DFT results

Crystal	Case	Functional	Remark	Result
amorphous phase of InGaZnO₄ (3 K/ps quench)	Ga atom (bonded to 5 O; 3.14 Å from the defect) at an O vacancy holding two H (charge +2; as one H on metal and a hydroxyl; the missing O was bonded to 3 In and 1 Zn; nearest metals In at 2.1 Å, In at 2.1 Å, In at 2.6 Å, Zn at 2.7 Å and Ga at 3.2 Å)	HSE06 on r²SCAN geometries	such values missed their lab check; a learned potential made the glass; the sign means little, as η is near 1	⁷¹Ga quadrupolar coupling constant C_Q -17.2 MHz
amorphous phase of In-Ga-Zn-O with 1:3:6 cation stoichiometry	Ga atom (with a share of the trapped electrons; neighbours O at 1.86, 1.89 and 1.90 Å; nearest metal Ga at 2.51 Å; 1.67 Å from the defect) at an O vacancy (charge 0; the missing O was bonded to 1 In, 2 Ga and 1 Zn; nearest metals Ga at 1.7 Å, Ga at 1.7 Å, Zn at 1.8 Å, In at 2.7 Å and Ga at 3.2 Å)	HSE06 on r²SCAN geometries	such values missed their lab check; a learned potential made the glass	⁷¹Ga quadrupolar coupling constant C_Q -10.6 MHz; EFG asymmetry parameter η 0.67